DFT (r2SCAN) predicts that Mn2NiPd6 (space group Fmmm) has a quadrupole coupling size (Ni) of 28.7 MHz and a highest NQR line (Ni) of 14.4 MHz.